Simulation summary

| Crystal | Method | Remark | Result |
|---|---|---|---|
| W$_{3}$Co gate electrode on a-SiO$_{2}$ | DFT (r2SCAN) | a learned potential made the glass | effective work function 4.179 eV; work function of the parted electrode 4.317 eV |
| crystalline Pt gate electrode on a-ZrO$_{2}$, interfacial oxygen 4.5 nm⁻² | DFT (r2SCAN) | a learned potential made the glass; this method failed its lab check | effective work function 5.929 eV |
| crystalline Ta3AlN4 on amorphous HfO2 with 4.5 O/nm² between them | DFT (r2SCAN) | a learned potential made the glass; this method failed its lab check | effective work function 4.566 eV |
| crystalline W$_{3}$ZrN$_{4}$ gate electrode on a-Al$_{2}$O$_{3}$ | DFT (r2SCAN) | a learned potential made the glass; this method failed its lab check | effective work function 4.730 eV |
| BiRu gate electrode on a-Al$_{2}$O$_{3}$ | DFT (r2SCAN) | a learned potential made the glass; this method failed a lab check: effective work function on HfO₂ | effective work function 4.244 eV |
| crystalline Pt$_{3}$W gate electrode on a-ZrO$_{2}$, interfacial oxygen 7 nm⁻² | DFT (r2SCAN) | a learned potential made the glass; this method failed its lab check | effective work function 5.634 eV |
| Ir$_{3}$Ba gate electrode on a-SiO$_{2}$ | DFT (r2SCAN) | a learned potential made the glass | effective work function 3.144 eV; work function of the parted electrode 2.120 eV; unrelaxed work of separation 1.227 J/m² |
| crystalline MoWN$_{2}$ gate electrode on a-HfO$_{2}$, interfacial oxygen 4.5 nm⁻² | DFT (r2SCAN) | a learned potential made the glass; this method failed its lab check | effective work function 4.940 eV |
| Ir$_{3}$Co gate electrode on a-ZrO$_{2}$ | DFT (r2SCAN) | a learned potential made the glass; this method failed a lab check: effective work function on HfO₂ | effective work function 4.839 eV |
| crystalline ZrAlN2 on amorphous ZrO2 with 4.5 O/nm² between them | DFT (r2SCAN) | a learned potential made the glass; this method failed its lab check | effective work function 3.597 eV |
| largely disordered VZr on amorphous ZrO2 with 4.5 O/nm² between them | DFT (r2SCAN) | a learned potential made the glass; this method failed its lab check | effective work function 3.674 eV |
| largely disordered Al3Hf on amorphous HfSiO4 with 7 O/nm² between them | DFT (r2SCAN) | a learned potential made the glass; this method failed its lab check | effective work function 3.612 eV |
| crystalline Zr$_{3}$HfC$_{4}$ gate electrode on a-HfO$_{2}$ | DFT (r2SCAN) | a learned potential made the glass; this method failed its lab check | effective work function 4.575 eV |
| Zr$_{3}$Co gate electrode on a-Al$_{2}$O$_{3}$ | DFT (r2SCAN) | a learned potential made the glass; this method failed a lab check: effective work function on HfO₂ | effective work function 3.654 eV |
| Co3Hf on amorphous ZrO2 | DFT (r2SCAN) | a learned potential made the glass; this method failed a lab check: effective work function on HfO₂ | effective work function 4.003 eV |
| crystalline Cr$_{3}$Nb gate electrode on a-ZrO$_{2}$, interfacial oxygen 4.5 nm⁻² | DFT (r2SCAN) | a learned potential made the glass; this method failed its lab check | effective work function 3.990 eV |
| TaW gate electrode on a-SiO$_{2}$ | DFT (r2SCAN) | a learned potential made the glass | effective work function 4.027 eV; work function of the parted electrode 4.091 eV |
| largely disordered ReSc gate electrode on a-ZrO$_{2}$, interfacial oxygen 2 nm⁻² | DFT (r2SCAN) | a learned potential made the glass; this method failed its lab check | effective work function 3.572 eV |
| largely disordered RuTl gate electrode on a-Al$_{2}$O$_{3}$, interfacial oxygen 4.5 nm⁻² | DFT (r2SCAN) | a learned potential made the glass; this method failed its lab check | effective work function 4.822 eV |
| largely disordered TiZr on amorphous HfO2 with 4.5 O/nm² between them | DFT (r2SCAN) | a learned potential made the glass; this method failed its lab check | effective work function 3.608 eV |
| crystalline WYN$_{2}$ gate electrode on a-Al$_{2}$O$_{3}$, interfacial oxygen 7 nm⁻² | DFT (r2SCAN) | a learned potential made the glass; this method failed its lab check | effective work function 4.087 eV |
| crystalline Mo$_{3}$WN$_{4}$ gate electrode on a-Al$_{2}$O$_{3}$, interfacial oxygen 4.5 nm⁻² | DFT (r2SCAN) | a learned potential made the glass; this method failed its lab check | effective work function 5.002 eV |
| crystalline TiV gate electrode on a-Al$_{2}$O$_{3}$ | DFT (r2SCAN) | a learned potential made the glass; this method failed its lab check | effective work function 3.753 eV |
| largely disordered AlBa gate electrode on a-HfO$_{2}$ | DFT (r2SCAN) | a learned potential made the glass; this method failed its lab check | effective work function 3.293 eV |
| BaTc gate electrode on a-HfO$_{2}$ | DFT (r2SCAN) | a learned potential made the glass; this method failed a lab check: effective work function on HfO₂ | effective work function 3.263 eV |
| Ni3Ru on amorphous SiO2 | DFT (r2SCAN) | a learned potential made the glass | effective work function 4.334 eV; work function of the parted electrode 4.470 eV; unrelaxed work of separation 0.985 J/m² |
| CrPb gate electrode on a-Al$_{2}$O$_{3}$ | DFT (r2SCAN) | a learned potential made the glass; this method failed a lab check: effective work function on HfO₂ | effective work function 4.324 eV |
| largely disordered Zr$_{3}$Ir gate electrode on a-HfO$_{2}$, interfacial oxygen 7 nm⁻² | DFT (r2SCAN) | a learned potential made the glass; this method failed its lab check | effective work function 3.467 eV |
| crystalline IrV gate electrode on a-HfSiO$_{4}$, interfacial oxygen 7 nm⁻² | DFT (r2SCAN) | a learned potential made the glass; this method failed its lab check | effective work function 5.645 eV |
| crystalline Ta$_{3}$NbC$_{4}$ gate electrode on a-HfO$_{2}$, interfacial oxygen 4.5 nm⁻² | DFT (r2SCAN) | a learned potential made the glass; this method failed its lab check | effective work function 3.861 eV |
| crystalline Ta$_{3}$Mo gate electrode on a-HfO$_{2}$, interfacial oxygen 4.5 nm⁻² | DFT (r2SCAN) | a learned potential made the glass; this method failed its lab check | effective work function 3.961 eV |
| crystalline Ti$_{3}$TaC$_{4}$ gate electrode on a-Al$_{2}$O$_{3}$, interfacial oxygen 7 nm⁻² | DFT (r2SCAN) | a learned potential made the glass; this method failed its lab check | effective work function 4.266 eV |